Simulation summary

FePtPd6 (Cmcm)
functional: DFT-PBEsol
ρ_calc: 12.88 g/cm³
mean nearest-neighbour distance: 2.696 Å
lattice parameter a: 7.705 Å
lattice parameter b: 10.91 Å
lattice parameter c: 5.454 Å
average of the 12 shortest interatomic distances from the Pd site: 2.727 Å

Al3PAs2 (Cm)
functional: DFT-PBEsol
ρ_calc: 3.276 g/cm³
mean nearest-neighbour distance: 2.409 Å
lattice parameter a: 6.875 Å
lattice parameter b: 11.91 Å
lattice parameter c: 6.876 Å
angle β between the conventional lattice vectors a and c: 109.5 deg

CuPdCo4Pt2 (P2/m)
functional: DFT-PBEsol
ρ_calc: 13.23 g/cm³
mean nearest-neighbour distance: 2.575 Å
lattice parameter a: 4.495 Å
lattice parameter b: 2.637 Å
lattice parameter c: 8.571 Å
angle β between the conventional lattice vectors a and c: 100.4 deg

vacancy-ordered double perovskite K2OsBr6, uniaxial strain ε = +2% along [001]
functional: DFT-PBEsol
ρ_calc: 4.641 g/cm³
mean nearest-neighbour distance: 2.722 Å
shortest Br–X distance (X in the first shell): 2.473 Å
longest center-to-vertex distance in the Br coordination polyhedron: 2.481 Å
average Poisson strain: -0.670 %

ordered AlP0.4As0.6 (Imm2)
functional: DFT-r2SCAN
ρ_calc: 3.201 g/cm³
mean nearest-neighbour distance: 2.399 Å
lattice parameter a: 3.957 Å
lattice parameter b: 19.77 Å
lattice parameter c: 5.591 Å
average of the 4 shortest interatomic distances from the Al site: 2.422 Å

CuVS2 (P-3m1)
functional: DFT-PBE
remark: not the ground state
ρ_calc: 4.837 g/cm³
mean nearest-neighbour distance: 2.471 Å
lattice parameter a: 3.520 Å
lattice parameter c: 5.713 Å
average of the 6 shortest interatomic distances from the Cu site: 2.512 Å

As2SeTe2 (C2/m)
functional: PBE+D3(BJ)
ρ_calc: 6.287 g/cm³
mean nearest-neighbour distance: 2.622 Å
lattice parameter a: 14.37 Å
lattice parameter b: 3.941 Å
lattice parameter c: 9.074 Å
angle β between the conventional lattice vectors a and c: 95.70 deg

NbSnSe2Te2 (P2/m)
functional: DFT-PBE
ρ_calc: 5.919 g/cm³
mean nearest-neighbour distance: 2.701 Å
lattice parameter b: 3.720 Å
lattice parameter c: 7.145 Å
angle β between the conventional lattice vectors a and c: 90.78 deg
average of the 6 shortest interatomic distances from the Sn site: 2.879 Å

KBiTi2O6 (I-42m)
functional: DFT-r2SCAN
ρ_calc: 6.216 g/cm³
mean nearest-neighbour distance: 2.080 Å
lattice parameter a: 5.455 Å
lattice parameter c: 7.896 Å
average of the 6 shortest interatomic distances from the Ti site: 1.968 Å
lab value: K0.5Bi0.5TiO3 (alloy, tetragonal, P4mm): density 5.77 g/cm³ (ceramic, 298 K, X-ray density, powder XRD Rietveld)

AgTaO3 (Pm-3m)
functional: DFT-PBE
ρ_calc: 8.766 g/cm³
mean nearest-neighbour distance: 2.163 Å
lattice parameter a: 3.996 Å
average of the 12 shortest interatomic distances from the Ag site: 2.825 Å
lab value: AgTaO3 (perovskite type): density 9.244 g/cm³ (X-ray cell volume)

ordered CoGe0.25Si0.75 (R3)
functional: DFT-PBE
ρ_calc: 7.196 g/cm³
mean nearest-neighbour distance: 2.339 Å
lattice parameter a: 6.336 Å
lattice parameter c: 7.819 Å
average of the 13 shortest interatomic distances from the Co site: 2.570 Å

InGa5Sb2As4 (Pm)
functional: DFT-PBEsol
ρ_calc: 5.457 g/cm³
mean nearest-neighbour distance: 2.502 Å
lattice parameter a: 7.214 Å
lattice parameter b: 4.154 Å
lattice parameter c: 10.22 Å
angle β between the conventional lattice vectors a and c: 90.10 deg

Au2Ga2Se3Te (P3m1)
functional: PBE+D3(BJ)
ρ_calc: 6.964 g/cm³
mean nearest-neighbour distance: 2.523 Å
lattice parameter a: 4.016 Å
lattice parameter c: 15.33 Å
average of the 4 shortest interatomic distances from the Au site: 2.594 Å

HfZr2TaO8 (P-4m2)
functional: DFT-PBEsol
ρ_calc: 8.573 g/cm³
mean nearest-neighbour distance: 2.066 Å
lattice parameter a: 3.567 Å
lattice parameter c: 10.20 Å
average of the 4 shortest interatomic distances from the Ta site: 2.043 Å

WRu2Co (P4/mmm)
functional: DFT-PBE
ρ_calc: 13.70 g/cm³
mean nearest-neighbour distance: 2.667 Å
lattice parameter a: 3.791 Å
lattice parameter c: 3.754 Å
average of the 12 shortest interatomic distances from the W site: 2.672 Å

ordered Cd0.5Hg0.5Se (P-4m2)
functional: DFT (LDA)
ρ_calc: 7.043 g/cm³
mean nearest-neighbour distance: 2.617 Å
lattice parameter a: 4.286 Å
lattice parameter c: 6.043 Å
average of the 4 shortest interatomic distances from the Cd site: 2.611 Å

AuNi3 (Pmmm)
functional: DFT-PBEsol
ρ_calc: 12.78 g/cm³
mean nearest-neighbour distance: 2.457 Å
lattice parameter a: 2.654 Å
lattice parameter b: 3.409 Å
lattice parameter c: 5.356 Å
average of the 12 shortest interatomic distances from the Au site: 2.640 Å

anatase TiO2 (I41/amd)
functional: DFT-PBEsol
ρ_calc: 3.901 g/cm³
mean nearest-neighbour distance: 1.929 Å
lattice parameter a: 3.773 Å
lattice parameter c: 9.552 Å
minimum distance from Ti to any other atom: 1.929 Å
lab value: density 3.9 g/cm³ (anatase), a = 3.785, c = 9.513 Å (anatase, powder, diffraction database)

La2ScYO6 (P2_1/c)
functional: DFT-PBEsol
ρ_calc: 6.020 g/cm³
mean nearest-neighbour distance: 2.170 Å
lattice parameter a: 5.736 Å
lattice parameter b: 5.917 Å
lattice parameter c: 10.02 Å
angle β between the conventional lattice vectors a and c: 124.6 deg

TaSbSe5 (I4mm)
functional: DFT-PBE
ρ_calc: 3.515 g/cm³
mean nearest-neighbour distance: 2.510 Å
lattice parameter a: 6.611 Å
lattice parameter c: 15.08 Å
average of the 2 shortest interatomic distances from the Se site: 2.664 Å

ScZrMnCo (P4mm)
functional: DFT-PBEsol
ρ_calc: 6.792 g/cm³
mean nearest-neighbour distance: 2.693 Å
lattice parameter a: 3.131 Å
lattice parameter c: 6.235 Å
average of the 8 shortest interatomic distances from the Zr site: 2.684 Å

Ba2ZrTiO6 (Fm-3m)
functional: DFT-PBE
ρ_calc: 6.048 g/cm³
mean nearest-neighbour distance: 2.197 Å
lattice parameter a: 8.242 Å
average of the 4 shortest interatomic distances from the Ba site: 2.914 Å

Li (Im-3m), input structure in space group I-43d
functional: DFT-PBEsol
ρ_calc: 0.572 g/cm³
mean nearest-neighbour distance: 2.969 Å
lattice parameter a: 3.428 Å
minimum distance from Li to any other atom: 2.969 Å
lab value: density 0.53 g/cm³ (bcc, 293 K), a = 3.509 Å (cI2, 298 K)

Ga3Al2As3Bi2 (R3m)
functional: DFT-PBEsol
ρ_calc: 5.724 g/cm³
mean nearest-neighbour distance: 2.515 Å
lattice parameter a: 4.196 Å
lattice parameter c: 51.70 Å
average of the 4 shortest interatomic distances from the As site: 2.514 Å